| formula | space group | system | theory | remark | result |
|---|---|---|---|---|---|
| Ag1 Cl3 Mg1 | R-3, #148 | neutral point defect V_Ag, 40-atom cell | r2SCAN+D4 | - | net spin magnetic moment per cell 1 μ_B; maximum site-projected spin moment 0.202 μ_B |
| InBr3 | C2/m | sheet, 2 layers | HSE06+D3 | - | theoretical VBM–CBM gap 4.07 eV |
| Co14 Ir1 Ni1 | P4/mmm, #123 | neutral point defect V_Co (site 5 of 5), 32-atom cell, from the pure elements | GAM | doubtful: it includes the strain energy of another functional's geometry | E_form 2.38 eV |
| Cu2 Hf1 S2 Se1 | P21/m, #11 | - | HSE06 hybrid DFT | - | median of the energy distribution of optical transitions 5.024 eV |
| Si4GeSn3 | R3 | neutral Sn-on-Ge antisite, 32-atom cell, from the pure elements | SCAN | doubtful: it includes the strain energy of another functional's geometry | E_form -0.07 eV |
| La2Ni2Sn | P4/mbm | - | r2SCAN meta-GGA | - | DOS within ~0.2 eV of E_F 0.680 states/eV per atom |
| K4 Pb1 Sn1 Zn2 | Amm2, #38 | - | HSE06 hybrid DFT | - | theoretical VBM–CBM gap 0.58 eV |
| Al5 W1 | P6322, #182 | point defect Na_W, 1 in 8 | OFR2 | doubtful: it includes the strain energy of another functional's geometry | substitution energy 3.03 eV |